Formula & Space group & Case & expt. & Method & Remark & Result \\
\hline
Zr$_{4}$WC$_{5}$ & R$\bar{3}$m & neutral W on the Zr site (site 1 of 2), 30-atom simulation cell & - & WC & - & electronic density of states near the Fermi level (within about 0.4 eV) 0.253 states/eV per atom \\
ordered In$_{0.4}$Ga$_{0.4}$Al$_{0.2}$P & R3m & (11$\bar{2}$0) facet, 6.0 Å thick film & - & PBE & - & ⟨d$_{NN}$⟩ 2.416 Å; film thickness (nucleus to nucleus) 4.752 Å; minimum distance between any two atoms 2.333 Å \\
W$_{2}$MoVS$_{8}$ & Pmm2 & Nb replacing W (site 2 of 2), 1 out of 4 & - & PBE+D3(BJ) & - & substitutional energy -0.53 eV \\
ordered CdZnSi$_{0.5}$Ge$_{0.5}$S$_{4}$ & C2/m & Sb replacing Ge, 1 out of 4 & - & optB88-vdW & doubtful: the moment doesn't fit the electron count, so bands are partly filled on this k-mesh & theoretical largest gap near E$_{F}$ 0.277 eV; theoretical energy separation between the highest filled and lowest empty states 0.000 eV \\
IrTe2 & C2/m & (010) surface, 4.0 Å film & - & r2SCAN & - & electronic density of states near the Fermi level (within about 0.2 eV) 0.580 states/eV per atom \\
ordered Sb$_{2}$Se$_{0.5}$S$_{0.5}$Te$_{2}$ & Pm & two-dimensional crystal, number of layers: 1 & - & r²SCAN+rVV10 & - & cleavage energy 0.28 J m-2 \\
beta-silicon nitride & - & neutral vacant Si site, 28-atom simulation cell & - & PBE & doubtful: the moment doesn't fit the electron count, so bands are partly filled on this k-mesh & total magnetic moment per cell 3.881 μ_B; maximum local spin moment 0.650 μ_B \\
hcp cobalt & P6$_{3}$/mmc & (10$\bar{1}$0) facet, 8.6 Å thick film & Co (β (HCP), P63/mmc): mean surface energy = 2.1 J/m² & PBEsol & doubtful: it includes the strain energy of another functional's geometry & surface energy σ 3.37 J m-2 \\
γ-HAlO$_{2}$ & Cmc2$_{1}$ & two-dimensional crystal, number of layers: 1 & - & PBE+D3 & - & formation energy -2.26 eV per atom \\
Cu$_{3}$AgCl$_{4}$ & P$\bar{4}$3m & - & - & revPBE & - & hole effective mass (harmonic mean over directions) 1.238 m_0; modulus of rigidity (Hill average) 3.97 GPa; E$_{Hill}$ 11.55 GPa; highest zone-center phonon frequency of the computed cell 212.4 cm⁻¹; mixing enthalpy with respect to F$\bar{4}$3m CuCl and F$\bar{4}$3m AgCl 9.251 meV per atom; Voigt-Reuss-Hill Poisson ratio ν$_{VRH}$ 0.454 \\
YInN$_{2}$ & I4$_{1}$/amd & - & - & PBEsol & - & mean atomic volume 13.4 Å3/atom \\
NiZnAs$_{2}$Te$_{2}$ & Pmn2$_{1}$ & - & - & PBE & - & mean atomic volume 26.4 Å3/atom \\